Formula  Space group  Theory  Remark  ω_max(Γ) [1/cm]
Zr2MoSi2  C2/m, #12  DFT (PBEsol)  without LO-TO splitting  498